Q: What does r²SCAN give for Ba4Ir [I41/amd]?
A: The computed band gap is 0.00 eV.

Task: estimate the HSE result for Cu2AsO5 [Cmcm].
Answer: computed band gap 1.12 eV

Task: estimate the r²SCAN result for trigonal F$_{9}$HgK$_{3}$Mg$_{2}$ [P$\bar{3}$m1].
Answer: computed band gap 4.17 eV

Q: What does HSE give for Ta7Se12 [C2/m]?
A: The computed band gap is 0.00 eV.

Task: estimate the HSE result for monoclinic CrFeKS$_{3}$ [P2$_{1}$/m].
Answer: computed band gap 0.00 eV

Task: estimate the HSE result for FeSe4O10 [Pnc2].
Answer: computed band gap 0.54 eV

Task: estimate the HSE result for monoclinic CaIn$_{2}$Te$_{4}$U [P2/m].
Answer: computed band gap 0.00 eV

Q: What does HSE give for monoclinic BrCl$_{3}$Ir [Cc]?
A: The computed band gap is 0.71 eV.

Q: What does HSE give for tetragonal GdLaO$_{2}$Te [I4mm]?
A: The computed band gap is 2.38 eV.

Q: What does r²SCAN give for tetragonal H$_{8}$K$_{3}$Re [I$\bar{4}$2m]?
A: The computed band gap is 2.75 eV.

Q: What does HSE give for tetragonal GeScTe [P4/nmm]?
A: The computed band gap is 0.00 eV.

Task: estimate the HSE result for KCaH3 [Pnma].
Answer: computed band gap 4.52 eV

Task: estimate the r²SCAN result for tetragonal Au$_{4}$Ba$_{2}$Ga$_{3}$In [P$\bar{4}$m2].
Answer: computed band gap 0.00 eV

Q: What does HSE give for monoclinic GaGeS$_{3}$ [C2/m]?
A: The computed band gap is 2.19 eV.

Q: What does r²SCAN+rVV10 give for monoclinic Fr$_{5}$H$_{6}$K [C2/m]?
A: The computed band gap is 2.27 eV.

Q: What does HSE give for rhombohedral LiNa$_{3}$S$_{8}$U$_{3}$ [R$\bar{3}$m]?
A: The computed band gap is 2.28 eV.

Task: estimate the HSE result for RbSc(SeO4)2 [P-3].
Answer: computed band gap 6.27 eV

Task: estimate the HSE result for tetragonal Ni$_{2}$PtRu [P4/mmm].
Answer: computed band gap 0.00 eV

Q: What does r²SCAN+U give for monoclinic KNp$_{4}$O$_{12}$ [C2/m]?
A: The computed band gap is 1.72 eV.

Task: estimate the HSE result for Tb-AV-22 (H$_{2}$K$_{3}$O$_{10}$Si$_{3}$Tb) (remark: 4f levels left out).
Answer: computed band gap 6.50 eV

Task: estimate the HSE result for rhombohedral B$_{2}$BaO$_{6}$Pt [R$\bar{3}$].
Answer: computed band gap 3.93 eV

Task: estimate the GW (G0W0 from r²SCAN) result for rhombohedral Ca$_{3}$MnO$_{6}$Zn [R$\bar{3}$c].
Answer: computed band gap 4.63 eV

Task: estimate the r²SCAN result for MnCo5Al6 [Cmmm].
Answer: computed band gap 0.00 eV

Q: What does HSE give for tetragonal ordered Rb0.5K0.5HCl2 [I422]?
A: The computed band gap is 6.77 eV.